## amorphous indium gallium zinc oxide with an atomic ratio of In:Ga:Zn = 1:3:2, O atom (of a hydroxyl; neighbours Ga at 2.00 Å (which has 5 O), In at 2.38 Å (6 O); H at 0.966 Å; 0.97 Å from the defect) at interstitial H (charge -1; as a hydroxyl; nearest metals Ga at 2.4 Å, Ga at 2.7 Å, Ga at 2.7 Å, In at 2.7 Å and In at 2.8 Å)
r2SCAN ΔSCF results
remark: a learned potential made the glass; metals trap two of the electrons, and in HSE06 such forms are almost never as stable as charge +1; without the cell's charged background, about 0.2 eV higher per unit of positive charge
O 1s core-level binding energy shift relative to the O average in the defect-free film: 0.44 eV

## rhombohedral GaInO4Zn (R3m), point defect Sr_Zn, ordered cell, neutral defect
r2SCAN results
off-center displacement of Sr: 0.06 angstrom